Simulation summary

Formula, Space group, Theory, Result
C₁₈H₅BO₂NSClF₁₀, #2, G0W0 with the Bethe-Salpeter equation (from r2SCAN), calculated optical energy gap from BSE on top of G0W0 4.21 eV; lowest direct excitonic transition energy from G₀W₀ and the Bethe–Salpeter equation 4.21 eV; calculated electron–hole binding energy counted in the optical gap E_opt 2.06 eV; binding energy E_b of the lowest singlet exciton (G₀W₀ bands) 2.06 eV
TiCaGeO₅, #15, G0W0 with the Bethe-Salpeter equation (from r2SCAN), calculated optical energy gap from BSE on top of G0W0 4.11 eV; lowest direct excitonic transition energy from G₀W₀ and the Bethe–Salpeter equation 4.16 eV; calculated electron–hole binding energy counted in the optical gap E_opt 0.90 eV